Calculated properties

crystal  symmetry  case  theory  result
Y2Ag2Ga  Cmmm  -  HSEsol  calculated bandgap 0.00 eV
SrScInSnO6  R3  -  r²SCAN+D3(BJ)-ATM  ΔHf -2.64 eV per atom
Sr2TaNbF14  Pm  biaxially strained by +1.5% in the (001) plane  DFT (PBEsol)  mean atomic volume 13.3 A^3/atom
Cd3Sb2  P-3m1  lattice fixed to that of In3Sb2  DFT (PBEsol)  density of states N(E) averaged over approximately EF ± 0.2 eV 0.498 states/eV per atom; free-carrier plasma energy averaged over all directions 3.824 eV; ħω_p,ab 3.918 eV; c-axis unscreened plasma energy 3.629 eV; (ρλ)_avg over directions 20.77 10⁻¹⁶ Ω m²; basal-plane ρλ 19.88 10⁻¹⁶ Ω m²
Li2PbGeS4  I-42m  uniaxial [001] strain of +2.4%, laterally clamped  PET-OMAD-S (machine-learned potential)  ΔE vs. the undeformed cell 1.666 meV atom⁻¹; uniaxial stress σ (positive in tension) 1.066 GPa
RbNaZnO2  C2/c  -  r²SCAN+D3(BJ)  calculated bandgap 2.50 eV
HfAuGa  F-43m  -  LDA (VWN)  hole effective mass (harmonic mean over directions) 0.764 m_e
NbPtCuAl  F-43m  -  r2SCAN meta-GGA  density of states N(E) averaged over approximately EF ± 0.2 eV 0.547 states/eV per atom; ⟨vF⟩ 4.212 10⁵ m/s; polycrystalline shear modulus in the Voigt-Reuss-Hill approximation 33.73 GPa; E_Hill 95.62 GPa; elastic modulus C11 207.3 GPa; elastic modulus C12 185.9 GPa